{"formula": "non-crystalline InGaZnO4 formed by cooling at 3 kelvin per picosecond", "case": "Ga atom (neighbours O at 1.86, 1.86, 2.10 and 2.12 Å; H at 1.61 Å; nearest metal Zn at 3.09 Å; 1.5 Å from the defect) at an O vacancy holding one H (charge +1; as H on metal; the missing O was bonded to 1 In and 2 Ga; nearest metals Ga at 1.5 Å, Ga at 2.0 Å, In at 2.5 Å, In at 3.2 Å and Ga at 3.6 Å)", "xc": "LAK on r2SCAN geometries", "remark": "such values missed their lab check; a learned potential made the glass; includes a lasting rearrangement of the glass", "quadrupole coupling C_Q of ⁷¹Ga [MHz]": 19.1, "field-gradient asymmetry η": 0.46}
{"formula": "glassy Ga2O3", "case": "Ga atom (bonded to 4 O and 1 H; to 4 O without the defect; 1.65 Å from the defect) at interstitial H (charge -1; as H on metal; nearest metals Ga at 1.6 Å, Ga at 1.7 Å, Ga at 2.5 Å, Ga at 2.6 Å and Ga at 3.2 Å)", "xc": "HSE06 on r2SCAN geometries", "remark": "such values missed their lab check; a learned potential made the glass; usually not the lowest form at this charge", "quadrupole coupling C_Q of ⁷¹Ga [MHz]": -16.3}
{"formula": "amorphous In-Ga mixed oxide with a molar In-to-Ga ratio of 1:5", "case": "Ga atom (neighbours O at 1.95, 1.96, 1.98 and 1.99 Å; H at 1.72 Å; nearest metal Ga at 3.00 Å; 1.72 Å from the defect) at an O vacancy holding one H (charge +1; as H on metal; the missing O was bonded to 3 Ga; nearest metals Ga at 1.9 Å, Ga at 2.1 Å, Ga at 2.3 Å, In at 3.0 Å and Ga at 3.4 Å)", "xc": "r²SCAN", "remark": "such values missed their lab check; a learned potential made the glass", "quadrupole coupling C_Q of ⁷¹Ga [MHz]": 16.6, "field-gradient asymmetry η": 0.70}
{"formula": "amorphous In-Ga-Zn-O (In:Ga:Zn = 1:3:2)", "case": "Ga atom (bonded to 4 O; to 6 O without the defect; 2.20 Å from the defect) at an O vacancy holding one H (charge +1; as H on metal; the missing O was bonded to 2 In, 1 Ga and 1 Zn; nearest metals In at 2.1 Å, In at 2.2 Å, Ga at 2.2 Å, Zn at 2.6 Å and Zn at 3.6 Å)", "xc": "LAK on r2SCAN geometries", "remark": "such values missed their lab check; a learned potential made the glass", "quadrupole coupling C_Q of ⁷¹Ga [MHz]": 27.7}
{"formula": "amorphous In-Ga-Zn-O (In:Ga:Zn = 1:3:6)", "case": "Ga atom (bonded to 4 O; to 5 O without the defect; 2.26 Å from the defect) at an O vacancy holding one H (charge +1; as H on metal; the missing O was bonded to 2 Ga and 2 Zn; nearest metals Ga at 1.8 Å, Ga at 2.3 Å, Zn at 2.3 Å, Zn at 2.5 Å and Zn at 3.2 Å)", "xc": "r²SCAN", "remark": "such values missed their lab check; a learned potential made the glass", "quadrupole coupling C_Q of ⁷¹Ga [MHz]": 10.6, "field-gradient asymmetry η": 0.25}
{"formula": "amorphous In-Ga mixed oxide with a molar In-to-Ga ratio of 1:2", "case": "Ga atom (neighbours O at 1.85, 1.89, 2.04 and 2.08 Å; H at 1.63 Å; nearest metal Ga at 3.00 Å; 1.63 Å from the defect) at an O vacancy holding one H (charge -1; as H on metal; the missing O was bonded to 2 In and 2 Ga; nearest metals Ga at 1.9 Å, Ga at 2.4 Å, In at 2.5 Å, In at 2.6 Å and In at 2.7 Å)", "xc": "LAK on r2SCAN geometries", "remark": "such values missed their lab check; a learned potential made the glass; metals trap two of the electrons, and in HSE06 such forms are almost never as stable as charge +1", "quadrupole coupling C_Q of ⁷¹Ga [MHz]": -20.6, "field-gradient asymmetry η": 0.45}
{"formula": "amorphous In-Ga oxide (In:Ga = 1:1)", "case": "Ga atom (bonded to 6 O; 3.63 Å from the defect) at interstitial H (charge +1; as a hydroxyl; nearest metals Ga at 2.3 Å, Ga at 2.3 Å, Ga at 2.5 Å, Ga at 2.9 Å and In at 3.2 Å)", "xc": "LAK on r2SCAN geometries", "remark": "such values missed their lab check; a learned potential made the glass", "quadrupole coupling C_Q of ⁷¹Ga [MHz]": 12.8}
{"formula": "amorphous In-Ga-Zn-O (In:Ga:Zn = 3:2:1)", "case": "Ga atom (bonded to 4 O; 3.93 Å from the defect) (the lower in coupling of 2 such) at an O vacancy holding one H (charge +1; as H on metal; the missing O was bonded to 3 In and 1 Ga; nearest metals Ga at 2.1 Å, In at 2.2 Å, In at 2.3 Å, In at 2.6 Å and Zn at 3.6 Å)", "xc": "r²SCAN", "remark": "such values missed their lab check; a learned potential made the glass", "quadrupole coupling C_Q of ⁷¹Ga [MHz]": 24.0, "field-gradient asymmetry η": 0.26}
{"formula": "amorphous In-Ga-Zn-O (In:Ga:Zn = 2:2:1)", "case": "Ga atom (bonded to 5 O at 1.87 to 2.08 Å), defect-free, quenched sample 1", "xc": "r²SCAN", "remark": "such values missed their lab check; a learned potential made the glass", "quadrupole coupling C_Q of ⁷¹Ga [MHz]": 12.0, "field-gradient asymmetry η": 0.89}
{"formula": "amorphous In-Ga-Zn-O (In:Ga:Zn = 1:4:1)", "case": "Ga atom (neighbours O at 1.82, 1.87, 1.88 and 1.88 Å; nearest metal Ga at 2.87 Å; 3.72 Å from the defect) at interstitial H (charge +1; as a hydroxyl; nearest metals In at 2.5 Å, In at 2.7 Å, Ga at 3.0 Å, In at 3.2 Å and In at 3.3 Å)", "xc": "HSE06 on r2SCAN geometries", "remark": "such values missed their lab check; a learned potential made the glass; the sign means little, as η is near 1", "quadrupole coupling C_Q of ⁷¹Ga [MHz]": -11.0, "field-gradient asymmetry η": 0.93}
{"formula": "amorphous In-Ga-Zn-O (In:Ga:Zn = 2:1:3)", "case": "Ga atom (with a share of the trapped electrons; neighbours O at 1.83, 1.89 and 1.95 Å; nearest metal In at 2.63 Å; 2.14 Å from the defect) at an O vacancy holding one H (charge -1; as H on metal; the missing O was bonded to 2 In, 1 Ga and 1 Zn; nearest metals In at 2.1 Å, Zn at 2.1 Å, Ga at 2.1 Å, In at 2.2 Å and Zn at 3.3 Å)", "xc": "HSE06 on r2SCAN geometries", "remark": "such values missed their lab check; a learned potential made the glass; metals trap two of the electrons, and in HSE06 such forms are almost never as stable as charge +1; includes a lasting rearrangement of the glass; the sign means little, as η is near 1", "quadrupole coupling C_Q of ⁷¹Ga [MHz]": 19.9, "field-gradient asymmetry η": 0.88}
{"formula": "amorphous In-Ga mixed oxide with a molar In-to-Ga ratio of 2:1", "case": "Ga atom (bonded to 4 O at 1.81 to 1.88 Å) (the higher in coupling of 2 such), defect-free, quenched sample 1", "xc": "r²SCAN", "remark": "such values missed their lab check; a learned potential made the glass", "quadrupole coupling C_Q of ⁷¹Ga [MHz]": 25.7, "field-gradient asymmetry η": 0.33}